Simulation summary

Task: estimate the r2SCAN on HSE06 geometries result for a complex of a silicon-on-carbon antisite defect and a vanadium-for-silicon substitution in 4H-SiC (4H polytype, charge -1, spin 1, on the quasi-cubic site of C and the quasi-cubic site of Si, about C3v symmetry, nucleus: Si with 3 Si at 2.17 to 2.18 Å and 1 V at 2.28 Å, part of the defect, 2.28 Å from the atom with the most spin).
Answer: net spin on the atom (in its Voronoi cell) 0.013 electrons

Q: What does HSE give for a complex of a nitrogen-for-oxygen substitution and a zirconium-for-hafnium substitution (N_O–Zr_Hf) in monoclinic HfO2 (charge +2, spin 1/2, on the O site with 3 Hf at a mean 2.08 Å, about C1 symmetry, nucleus: Hf with 7 O at 2.06 to 2.28 Å, 3.09 Å from the atom with the most spin)?
A: The net spin on the atom (in its Voronoi cell) is 0.005 electrons, the net p spin on the atom (in its PAW sphere) is 0.001 electrons and the net d spin on the atom (in its PAW sphere) is 0.004 electrons.